DFT (PBEsol) predicts that ordered Ga$_{0.5}$Al$_{0.5}$Sb (space group P$\bar{4}$m2, No. 115) has a lattice constant a of 4.343 Å, a lattice constant c of 6.139 Å, a density of 4.879 g/cm³, a mean distance to the nearest neighbour of 2.656 Å and a mean distance from Ga to its 4 nearest neighbours of 2.653 Å.
DFT (PBEsol) predicts that a neutral V$_\text{N}$ center in anti-ReO3 Cu$_{3}$N (32-atom cell, Cu-rich) has a formation energy of 2.32 eV.
DFT (PBE) gives AgIO$_{4}$ (110) (space group I$\bar{4}$2m, No. 121) (11.1 Å film) an ionization energy of 6.86 eV.
r2SCAN+D3(BJ) gives Ni3Sn-type Al$_{3}$La (0001) (space group P6$_{3}$/mmc, No. 194) (9.2 Å film) (remark: doubtful) a density of states within about 0.2 eV of the Fermi level of 0.523 states/eV per atom.